Calculated properties

| compound | symmetry | method | result |
|---|---|---|---|
| copper nickel rhodium sulfide CuNiRhS₄ | Imma | r²SCAN | elastic constant C44 49.7 GPa; elastic constant C55 49.1 GPa; elastic constant C66 42.4 GPa |
| CH₃EuO₇S | P4₁ | r2SCAN+rVV10 | DOS effective mass m_d* of the conduction band 18 m_e; effective density of states in the conduction band at room temperature 1.9e+21 per cm³; energy offset of the next same-spin conduction band 0.00 eV; ΔE from CBM to opposite-spin CBM 3.92 eV; effective mass (holes) 34 m_e; hole DOS effective mass 16 m_e |
| Ti-Rh-Ga compound Ti₂RhGa | F4̄3m | r²SCAN | magnetic moment at the Rh site -0.13 Bohr magnetons; magnetic moment at the Ga site -0.03 Bohr magnetons |
| Ta-Ru-Pt compound TaRu₂Pt | P4/mmm | r²SCAN | elastic constant C11 486 GPa; elastic constant C12 194 GPa; elastic constant C13 233 GPa; elastic constant C33 437 GPa; elastic constant C44 230 GPa; elastic constant C66 207 GPa |